formula	symmetry	theory	result
Pd₃HgTlSe₂	#166	DFT-PBEsol	PBEsol temperature derivative of pressure at constant volume and 300 K 3.74 MPa/K
hexagonal ReB₂	-	DFT-PBEsol	PBEsol temperature derivative of pressure at constant volume and 300 K 3.93 MPa/K
Dy₂AlSi₂	#71	DFT-PBEsol	PBEsol temperature derivative of pressure at constant volume and 300 K 2.92 MPa/K; absolute value of the average CLTE at 300 K, calculated with PBEsol 10.4 10⁻⁶/K
Hf₃Zr₃N	#146	DFT-PBEsol	PBEsol temperature derivative of pressure at constant volume and 300 K 2.39 MPa/K; absolute value of the thermal pressure coefficient at 300 K (PBEsol) 2.39 MPa/K
CaPd₂As₂	#139	DFT-PBEsol	PBEsol temperature derivative of pressure at constant volume and 300 K 4.81 MPa/K
HfTi2N	Cmmm	DFT-PBEsol	PBEsol temperature derivative of pressure at constant volume and 300 K 2.72 MPa/K; absolute value of the average CLTE at 300 K, calculated with PBEsol 5.9 10⁻⁶/K
wurtzite BeO	#186	DFT-PBEsol	PBEsol temperature derivative of pressure at constant volume and 300 K 3.04 MPa/K; absolute value of the average CLTE at 300 K, calculated with PBEsol 4.9 10⁻⁶/K
HoTa4C5	I4/m	DFT-PBEsol	PBEsol temperature derivative of pressure at constant volume and 300 K 5.39 MPa/K; absolute value of the average CLTE at 300 K, calculated with PBEsol 6.2 10⁻⁶/K